First-principles data

NiPt (space group #12), (100) surface, Ni termination above Pt by DFT-r2SCAN -> out-of-plane displacement of outer nickel atoms (positive away from the slab centre) -0.05 Å
BiSc(BO₃)₂ (space group #148), B vacancy (VB) by r²SCAN with HSE06 band edges (remark: further charges may be stable) -> charge-state transition level (+/2+) referenced to the VBM 0.87 eV, charge-state transition level (+/2+) under the CBM 4.26 eV, charge-state transition level (3−/+) referenced to the VBM 1.55 eV, charge-state transition level (3−/+) under the CBM 3.58 eV
Ba2GeTe2Se2 (space group P21/m), (001) surface, ending in Ba over Te by r²SCAN+rVV10 -> γ_surf 0.45 J m-2
w-boron nitride (space group #186), interstitial H (Hᵢ) by DFT-HSE06 (remark: further charges may be stable) -> charge-state transition level (−/+) referenced to the VBM 3.63 eV, charge-state transition level (−/+) under the CBM 2.90 eV
α-lanthanum sesquisulfide, Zr at the La position (ZrLa), 4c site (0.26, 0.25, 0.96), most favorable growth conditions for this defect by r²SCAN+rVV10 with HSE06 band edges -> defect formation energy at the valence band maximum (q = +1) -1.19 eV, defect formation energy at the valence band maximum (q = 0) 0.52 eV
Sr₂PO₃N (space group #62), antisite O on the N sublattice (ON) by r²SCAN with HSE06 band edges (remark: further charges may be stable) -> charge-state transition level (−/+) referenced to the VBM 3.77 eV, charge-state transition level (−/+) under the CBM 1.48 eV
GdCuAs₂ (space group #129), (001) surface, 2 As termination above Gd by DFT-r2SCAN -> work function Φ 5.37 eV
FeBe₅ (space group #216), (110) surface, a half-occupied layer of Be termination above FeBe₃ by DFT-r2SCAN -> local magnetic moment of the topmost Fe atoms 2.37 μ_B
Ge₂TeSe (space group #6), (010) surface, a half-occupied layer of GeSe termination above GeTe by r²SCAN+rVV10 -> out-of-plane displacement of outer germanium atoms (positive away from the slab centre) -0.14 Å, out-of-plane displacement of outer selenium atoms (positive away from the slab centre) -0.27 Å
K₂Co(CO₃)₂·4H₂O (space group #14), (100) surface, H termination above O, from the bulk band edges by r²SCAN+U+rVV10 -> electron affinity (EA) 1.50 eV
Al2O3, C migration by the vacancy mechanism, corundum, on O's site, paired with a vacancy of O, charge 0 by CCSD(T) embedded in RPA+ (remark: this method missed its lab check) -> ΔEm for three-dimensional migration 2.99 eV
Hf₂Ge₀.₅Ga₀.₅ (space group #140), statistically disordered mixed crystal by DFT-r2SCAN -> ΔH_mix -10.1 meV per atom, symmetric Margules parameter W -0.121 eV per shared site, ρ 12.22 g/cm^3, excess volume relative to Vegard's law 0.0 %
MgCd3Se4 (space group P-43m), interstitial Se by r²SCAN+rVV10 with HSE06 band edges -> number of unpaired electrons (q = +2) 0.00, number of unpaired electrons (q = +1) 1, number of unpaired electrons (q = 0) 0.00
kravtsovite (PdAg₂S), (100) surface, Ag termination above PdS by DFT-r2SCAN -> azimuthally averaged tensile surface stress -0.6 N/m
Mg14CdZnO16 (space group P4/mmm), neutral Zn vacancy, Zn-rich by DFT-r2SCAN -> formation energy 4.33 eV
TmMn2 (space group P63/mmc), (10-11) surface, ending in half a plane of Mn over Mn and TmMn by DFT-r2SCAN -> work function Φ 3.45 eV
Ca2TiO4 (space group Pnma), interstitial H, in the growth that favours it most by r²SCAN with HSE06 band edges -> defect formation energy at the valence band maximum (q = +1) -1.92 eV, defect formation energy at the valence band maximum (q = 0) 2.81 eV, defect formation energy at the valence band maximum (q = -1) 5.75 eV
Lu0.875Sc0.125VO4 (space group I41/amd), random alloy by DFT-r2SCAN -> ΔH_mix 1.9 meV per atom, symmetric Margules parameter W 0.106 eV per shared site, ρ 6.00 g/cm^3, excess volume relative to Vegard's law 0.0 %
kyawthuite (bismuth antimonate), Bi vacancy (VBi) by r²SCAN with HSE06 band edges (remark: further charges may be stable) -> no-phonon line energy for electron trapping by the defect in charge state +1 2.81 eV, reorganisation energy λ for electron capture by a centre of charge +1 2.33 eV
ZnS2 (space group Pa-3), (100) surface, ending in S over Zn, from the bulk band edges by DFT-HSE06 -> electron affinity (EA) 3.19 eV
antiperovskite Mn₃SnN, neutral Sn vacancy (VSn), Sn-rich regime by DFT-r2SCAN (remark: ends as Mn on Sn's site beside a vacancy of Mn) -> defect formation energy (no ionic relaxation) 1.74 eV, ΔM_tot 2 μ_B
LaAgTeS (space group #166), (0001) surface, Ag termination above Te by r²SCAN+rVV10 -> E − E_VBM of occupied surface states 0.34 eV, azimuthally averaged tensile surface stress -1.0 N/m
monoclinic zirconium dioxide, Si-Si pair (SiZr–SiZr) by DFT-HSE06 -> charge-state transition level (0/+) referenced to the VBM 0.91 eV, charge-state transition level (0/+) under the CBM 4.30 eV
4H-silicon carbide, Si-Ga pair (SiC–GaSi) by DFT-HSE06 (remark: Ga_Si–Si_C(+5) can rearrange into a lower defect; Ga_Si–Si_C(+5) may not be converged; Ga_Si–Si_C can rearrange into a lower defect) -> complex binding energy for EF at the VBM (> 0 is attractive) 1.43 eV